1. rock-salt indium(III) nitride [#225], Mn(In), 1 in 16: PET-OMat-S (machine-learned potential) substitution energy E_sub 0.07 eV
2. BaN2 [C2/c], C substituting for N, 1 in 16: DFT-PBEsol substitution energy E_sub 0.53 eV
3. ScPb2TaO6 [#38], Sb(Pb), 1 in 6: DFT-r2SCAN substitution energy E_sub 2.12 eV
4. GaAlAs2 [P2/m], Si substituting for As (next to 1 Al, 1 As and 2 Ga), 1 in 16: PET-OMat-S (machine-learned potential) substitution energy E_sub 0.76 eV
5. ordered Hf0.75Zr0.25Se1.25Te0.75 [#6], I(Se) (site 2 of 5), 1 in 10: TPSS (remark: doubtful: it includes the strain energy of another functional's geometry) substitution energy E_sub 0.59 eV
6. sodium nitrite [#44], C(O), 1 in 16: DFT-PBEsol substitution energy E_sub 3.19 eV
7. ordered Ga0.75Al0.25As [#115], Si(Ga) (site 2 of 2), under +1% of biaxial strain in the (001) plane, 1 in 12: SevenNet-0 (machine-learned potential) substitution energy E_sub 0.66 eV
8. baddeleyite-type NbNO [#14], F(O), 1 in 8: SevenNet-0 (machine-learned potential) substitution energy E_sub -0.48 eV
9. Hf2TiC3 [#139], B(C) (next to 5 Hf and 1 Ti), 1 in 15: r2SCAN+D3(BJ) substitution energy E_sub 1.47 eV
10. ordered Ta0.75Nb0.25C [#187], O(C) (next to 5 Ta), 1 in 16: DFT-r2SCAN (remark: doubtful) substitution energy E_sub -1.66 eV
11. ordered W0.5Mo0.5Si2 [#123], Mn(W), 1 in 4: MACE-MPA-0 (machine-learned potential) substitution energy E_sub 0.48 eV
12. tungsten carbide [#71], Cl(C), under -1.5% of biaxial strain in the (110) plane, 1 in 16: DFT-r2SCAN substitution energy E_sub 2.84 eV
13. Si4GeC3 [#215], B(Ge), 1 in 4: DFT-PBEsol substitution energy E_sub -1.88 eV
14. Ta3WMo3 [R3m], Ti substituting for Ta (site 3 of 3), under -2.25% of biaxial strain in the (0001) plane, 1 in 12: rev-vdW-DF2 (remark: doubtful: it includes the strain energy of another functional's geometry) substitution energy E_sub -0.04 eV
15. ordered AlSe0.75S0.25 [#156], Zn(Al) (site 2 of 4), 1 in 16: PET-OMat-S+D3(BJ) (machine-learned potential) substitution energy E_sub 0.81 eV
16. SnMoS4 [#187], substitutional vanadium on the molybdenum site, 1 in 4: r2SCAN+rVV10 (remark: doubtful: it includes the strain energy of another functional's geometry) substitution energy E_sub -0.13 eV
17. Au4In7Sn [#215], Pb(In) (site 1 of 3), 1 in 14: PW91 (remark: doubtful: it includes the strain energy of another functional's geometry) substitution energy E_sub 0.39 eV
18. SrPbNb2O6 [#225], Sb(Pb), 1 in 4: PET-OMat-S (machine-learned potential) (remark: doubtful: the cell's symmetry or starting geometry may have kept it from a lower structure) substitution energy E_sub 2.36 eV
19. TaTi7Si8 [#47], Nb(Ti) (site 5 of 5), 1 in 14: DFT-PBEsol substitution energy E_sub 0.40 eV
20. hafnium diselenide [#164], P(Se), under -0.75% of biaxial strain in the (0001) plane, 1 in 18: PBE+D3(BJ) substitution energy E_sub 1.77 eV
21. GeSi3C3Sn [#156], Ga(Ge), 1 in 4: DFT-PBEsol substitution energy E_sub -0.37 eV
22. SnGeSi [P3m1], As substituting for Ge (next to 1 Ge and 3 Sn), 1 in 8: DFT-PBE substitution energy E_sub 0.14 eV
23. ordered Sn0.125Ge0.25Si0.625 [#156], Ga(Ge) (next to 1 Ge and 3 Si), 1 in 8: DFT-r2SCAN substitution energy E_sub -0.10 eV
24. InF3 [R-3c], Pb substituting for In, 1 in 8: optB88-vdW substitution energy E_sub 2.30 eV